First-principles data

According to harmonic transition-state theory on RPBE//rev-vdW-DF2, the reaction Si2H6* → SiH3SiH2* + H* on Mo(321) precovered with 10.8 F per nm² (1.11 nm² cell) (remark: an adsorbate has partly split; an adsorbed state may be short-lived; it may split as it lands; the saddle is mainly another motion than the bond's breaking; the reactant is unbound in this method, so this means little) has a log10 k_fwd (s⁻¹) at 200 °C of 12.7, a log10 k_fwd (s⁻¹) at 300 °C of 12.8 and a log10 k_fwd (s⁻¹) at 400 °C of 12.9.
According to harmonic transition-state theory on optB88-vdW//rev-vdW-DF2, Al(CH3)I* dissociating to Al(CH3)* + I* on Al/Cu-terminated θ-CuAl2(101) (remark: the same calculation in rev-vdW-DF2 missed its lab check on barriers) has a log10 k_fwd (s⁻¹) at 200 °C of 10.2, a log10 k_fwd (s⁻¹) at 300 °C of 10.6, a log10 k_fwd (s⁻¹) at 400 °C of 10.9 and a log10 of the reverse reaction rate per site in s⁻¹ at unit coverages and 300 °C of 10.0.
According to harmonic transition-state theory on rev-vdW-DF2, the Al(C2H5)3Cl* + NiCl* → Al(C2H5)2Cl* + Ni(C2H5)Cl* step on the (100) surface of NiAl with Al termination (remark: this method missed its lab check on barriers; the saddle is only one stage's, and another may be higher; DFT didn't follow the whole path) has a base-10 logarithm of the per-site forward rate constant in s⁻¹ at 200 °C and unit coverages of 6.7, a base-10 logarithm of the per-site forward rate constant in s⁻¹ at 300 °C and unit coverages of 7.7, a base-10 logarithm of the per-site forward rate constant in s⁻¹ at 400 °C and unit coverages of 8.4 and a log10 of the reverse reaction rate per site in s⁻¹ at unit coverages and 300 °C of 1.4.
At the harmonic transition-state theory on RPBE//rev-vdW-DF2 level, the reaction Co(tmeda)Cl2* → Co(tmeda)Cl* + Cl* on Si-terminated CoSi2(111) precovered with 8.1 Cl per nm² (1.49 nm² cell, tmeda: tetramethylethylenediamine) (remark: the surface itself rearranges; the barrier may be far too high, as the path may not begin at the reactant's lowest pose; only an estimate, as no saddle converged; may be too fast, as any rise to the separated fragments isn't counted) shows a log10 k_fwd (s⁻¹) at 200 °C of -13.3, a log10 k_fwd (s⁻¹) at 300 °C of -8.8 and a log10 k_fwd (s⁻¹) at 400 °C of -5.7.
According to harmonic transition-state theory on RPBE//rev-vdW-DF2, the bond scission of adsorbed Zn(C2H5)2Cl that gives Zn(C2H5)2* and Cl* on tungsten (110) (remark: a bond is so stretched that an adsorbate may be little more than its pieces; no saddle, as the path falls straight to the products) has a log10 k_fwd (s⁻¹) at 200 °C of 13.0, a log10 k_fwd (s⁻¹) at 300 °C of 12.9 and a log10 k_fwd (s⁻¹) at 400 °C of 12.8.
At the harmonic transition-state theory on optB88-vdW//rev-vdW-DF2 level, the reaction Ru(CH3)Cp(CO)2* → RuCp(CO)2* + CH3* on Ru(0001) precovered with 1.9 (Cp) per nm² (1.59 nm² cell) (remark: the same calculation in rev-vdW-DF2 missed its lab check on clean surfaces' barriers; may be too fast, as any rise to the separated fragments isn't counted) shows a log10 k_fwd (s⁻¹) at 200 °C of 6.4, a log10 k_fwd (s⁻¹) at 300 °C of 7.6, a log10 k_fwd (s⁻¹) at 400 °C of 8.4 and a log10 of the unblocked reaction probability per gas-surface encounter at 300 °C (no blocking by the layer) of 0.0.
According to harmonic transition-state theory on rev-vdW-DF2, the reaction TiCpCl3* → TiCl3* + (Cp)* on Al-terminated γ-TiAl(110) precovered with 7.3 CH3 per nm² (slab cell with a surface area of 1.37 nm²) (remark: this method missed its lab check on clean surfaces' barriers; the surface itself rearranges; the layer rearranges into a lower form than its reference; the saddle has no imaginary mode on a rigid slab; the program warned about an electronic state; counts from the reactant's rearranged layer; a lower path may have been missed; DFT didn't follow the whole path; may be too fast, as any rise to the separated fragments isn't counted) has a log10 k_fwd (s⁻¹) at 200 °C of -3.6, a log10 k_fwd (s⁻¹) at 300 °C of -0.6 and a log10 k_fwd (s⁻¹) at 400 °C of 1.6.
According to harmonic transition-state theory on optB88-vdW//rev-vdW-DF2, the reaction Pt(CH3)(cod)* → Pt(cod)* + CH3* on Pt(111) (cod: 1,5-cyclooctadiene) (remark: the same calculation in rev-vdW-DF2 missed its lab check on barriers) has a log10 k_fwd (s⁻¹) at 200 °C of 8.4, a log10 k_fwd (s⁻¹) at 300 °C of 9.3, a log10 k_fwd (s⁻¹) at 400 °C of 9.9 and a log10 of the reverse reaction rate per site in s⁻¹ at unit coverages and 300 °C of 0.7.
According to harmonic transition-state theory on r²SCAN+rVV10//rev-vdW-DF2, the bond scission of adsorbed SiCl4 that gives SiCl3* and Cl* on rhodium (100) (remark: the same calculation in rev-vdW-DF2 missed its lab check on barriers; the saddle is mainly another motion than the bond's breaking; further bonds break past the saddle) has a log10 k_fwd (s⁻¹) at 200 °C of 11.7, a log10 k_fwd (s⁻¹) at 300 °C of 11.8, a log10 k_fwd (s⁻¹) at 400 °C of 11.9, a log10 of the reverse reaction rate per site in s⁻¹ at unit coverages and 300 °C of -9.8 and a log10 of the fraction of gas-phase collisions with the surface that lead to reaction at 300 °C of 0.0.
According to harmonic transition-state theory on r²SCAN+rVV10//rev-vdW-DF2, the elementary step SiHCl3* → SiHCl2* + Cl* on tetragonal WSi2(112) (Si termination) with CO pre-adsorbed at 9.6 per nm² (slab cell with a surface area of 1.24 nm²) (remark: the same calculation in rev-vdW-DF2 missed its lab check on clean surfaces' barriers; the surface itself rearranges; the layer rearranges into a lower form than its reference; the layer has a lower arrangement that the search missed; counts from the reactant's rearranged layer; the top may be too high, as its layer is in a higher form than the reactant's; the search may have missed a lower arrangement of the layer; may include a further rebuilding of the surface; the layer is metastable) has a log10 k_fwd (s⁻¹) at 200 °C of -1.5, a log10 k_fwd (s⁻¹) at 300 °C of 0.9 and a log10 k_fwd (s⁻¹) at 400 °C of 2.5.
According to harmonic transition-state theory on r²SCAN+rVV10//rev-vdW-DF2, the reaction CH3C* + O* → CH2C* + OH* on Ir(100) (remark: the same calculation in rev-vdW-DF2 missed its lab check on barriers) has a base-10 logarithm of the per-site forward rate constant in s⁻¹ at 200 °C and unit coverages of 2.7, a base-10 logarithm of the per-site forward rate constant in s⁻¹ at 300 °C and unit coverages of 4.3, a base-10 logarithm of the per-site forward rate constant in s⁻¹ at 400 °C and unit coverages of 5.4 and a log10 of the reverse reaction rate per site in s⁻¹ at unit coverages and 300 °C of 5.0.
At the harmonic transition-state theory on rev-vdW-DF2 level, I atom transfer from adsorbed MoI3 to the Si-terminated Mo5Si3(110) surface, leaving MoI2* (remark: this method missed its lab check on barriers; close to its periodic image, so may depend on the cell's size; the barrier may be too low, as DFT didn't follow the whole path) shows a log10 k_fwd (s⁻¹) at 200 °C of 8.7, a log10 k_fwd (s⁻¹) at 300 °C of 9.3, a log10 k_fwd (s⁻¹) at 400 °C of 9.7 and a log10 of the reverse reaction rate per site in s⁻¹ at unit coverages and 300 °C of 5.2.